DFT results

## Cu (Fm-3m, #225), foreign Ga atom on the (111) crystal face, Ga adsorbed at a threefold hcp site on the terrace, one every 7.6 Å along the step direction, unreconstructed (332) vicinal with 11.7 Å wide terraces and close-packed type-B steps (triangular microfacets)
PBEsol results
remark: not checked against measurements; on a coarse k-mesh
energy above the most favorable adatom position on the terrace: 0.00 eV

## Pt (Fm-3m, #225), foreign Co atom on the (111) crystal face, Co adsorbed at a threefold hcp site on the terrace, one every 8.3 Å along the step direction, unreconstructed (332) vicinal with 12.8 Å wide terraces and close-packed type-B steps (triangular microfacets)
PBEsol results
remark: not checked against measurements; on a coarse k-mesh
energy above the most favorable adatom position on the terrace: 0.01 eV